Ba3AgIn2 in Cmmm | DFT-r2SCAN | electron occupation of the 5p subshell per indium atom 2.7 | occupied In 5p band center relative to the Fermi level -1.10 eV
VP$_{2}$O$_{7}$ in C2/c | r²SCAN+U | electron occupation of the 3d subshell per vanadium atom 3.0 | occupied V 3d band center relative to the valence band maximum -3.14 eV | electron occupation of the 3p subshell per phosphorus atom 1.0 | occupied P 3p band center relative to the valence band maximum -7.22 eV | electron occupation of the 2p subshell per oxygen atom 4.8 | occupied O 2p band center relative to the valence band maximum -4.40 eV
Ca$_{5}$GeBi$_{2}$ in Pnma | r²SCAN+rVV10 | electron occupation of the 4s subshell per germanium atom 1.7 | occupied Ge 4s band center relative to the valence band maximum -7.38 eV | electron occupation of the 4p subshell per germanium atom 4.5 | occupied Ge 4p band center relative to the valence band maximum -0.91 eV | electron occupation of the 6s subshell per bismuth atom 1.8 | occupied Bi 6s band center relative to the valence band maximum -10.24 eV
C10H22Cl2CuN2O8S2 in P-1 | r²SCAN+rVV10 | electron occupation of the 2p subshell per carbon atom 2.9 | occupied C 2p band center relative to the valence band maximum -5.96 eV | electron occupation of the 2p subshell per oxygen atom 4.7 | occupied O 2p band center relative to the valence band maximum -4.49 eV | electron occupation of the 3p subshell per sulfur atom 3.9 | occupied S 3p band center relative to the valence band maximum -4.08 eV
AmCu$_{3}$S$_{3}$ in P$\bar{3}$1m | DFT-r2SCAN | electron occupation of the 3d subshell per copper atom 9.7 | occupied Cu 3d band center relative to the Fermi level -2.42 eV | electron occupation of the 6d subshell per americium atom 2.1 | electron occupation of the 5f subshell per americium atom 6.6 | occupied Am 5f band center relative to the Fermi level -0.66 eV | electron occupation of the 3p subshell per sulfur atom 4.7
Ir$_{2}$TiCaGe in I$\bar{4}$m2 | DFT-r2SCAN | electron occupation of the 4p subshell per germanium atom 3.0 | occupied Ge 4p band center relative to the Fermi level -4.21 eV
Sc4BiSbN in Cmcm | DFT-r2SCAN | electron occupation of the 5s subshell per antimony atom 1.6 | occupied Sb 5s band center relative to the Fermi level -10.36 eV | electron occupation of the 5p subshell per antimony atom 4.0 | occupied Sb 5p band center relative to the Fermi level -3.51 eV | electron occupation of the 2p subshell per nitrogen atom 4.2 | occupied N 2p band center relative to the Fermi level -4.70 eV
TiCr$_{2}$Li$_{3}$Se$_{6}$ in C2/m | DFT-r2SCAN | electron occupation of the 3d subshell per chromium atom 4.7 | occupied Cr 3d band center relative to the valence band maximum -2.85 eV | electron occupation of the 3d subshell per titanium atom 2.6 | occupied Ti 3d band center relative to the valence band maximum -2.41 eV | electron occupation of the 4p subshell per selenium atom 4.9 | occupied Se 4p band center relative to the valence band maximum -3.42 eV
In$_{4}$Y$_{3}$Ge in I4/mcm | DFT-r2SCAN | electron occupation of the 4d subshell per yttrium atom 2.2 | occupied Y 4d band center relative to the Fermi level -1.91 eV | electron occupation of the 5s subshell per indium atom 1.1 | occupied In 5s band center relative to the Fermi level -5.65 eV | electron occupation of the 5p subshell per indium atom 2.1 | occupied In 5p band center relative to the Fermi level -2.59 eV
NiMn$_{5}$P$_{6}$O$_{24}$ in R3 | r²SCAN+U | electron occupation of the 3d subshell per nickel atom 8.2 | occupied Ni 3d band center relative to the valence band maximum -2.00 eV | electron occupation of the 3d subshell per manganese atom 4.9 | occupied Mn 3d band center relative to the valence band maximum -3.82 eV | electron occupation of the 3p subshell per phosphorus atom 1.0 | occupied P 3p band center relative to the valence band maximum -5.84 eV
Ba2AgBiO6 in Fm-3m | DFT-r2SCAN | electron occupation of the 6p subshell per bismuth atom 1.1 | occupied Bi 6p band center relative to the Fermi level -4.64 eV | electron occupation of the 2p subshell per oxygen atom 5.1 | occupied O 2p band center relative to the Fermi level -2.37 eV
CmBO$_{3}$ in Pnma | DFT-r2SCAN | Cm 6d orbital occupancy per atom 1.1 | center of gravity of occupied Cm 6d states relative to the valence band edge E$_{v}$ -4.05 eV | Cm 5f orbital occupancy per atom 7.1 | center of gravity of occupied Cm 5f states relative to the valence band edge E$_{v}$ -1.38 eV | electron occupation of the 2p subshell per boron atom 1.0 | occupied B 2p band center relative to the valence band maximum -5.38 eV
ScAgP$_{2}$O$_{7}$ in P2$_{1}$/c | DFT-r2SCAN | electron occupation of the 2p subshell per oxygen atom 5.0 | occupied O 2p band center relative to the valence band maximum -3.47 eV
InPd$_{6}$Sb in P4/mmm | DFT-r2SCAN | electron occupation of the 4d subshell per palladium atom 9.4 | occupied Pd 4d band center relative to the Fermi level -2.68 eV | electron occupation of the 5s subshell per indium atom 1.2 | occupied In 5s band center relative to the Fermi level -5.80 eV | electron occupation of the 5p subshell per indium atom 1.9 | occupied In 5p band center relative to the Fermi level -3.68 eV
Hf(SO$_{4}$)$_{2}$·4H$_{2}$O in Fddd | r²SCAN+rVV10 | electron occupation of the 2p subshell per oxygen atom 4.9 | occupied O 2p band center relative to the valence band maximum -3.29 eV
potassium tetrachloroborate (KBCl$_{4}$) in P2$_{1}$/m | r²SCAN+rVV10 | electron occupation of the 3p subshell per potassium atom 6.0 | occupied K 3p band center relative to the valence band maximum -11.32 eV | electron occupation of the 2p subshell per boron atom 2.1 | electron occupation of the 3p subshell per chlorine atom 5.3 | occupied Cl 3p band center relative to the valence band maximum -1.60 eV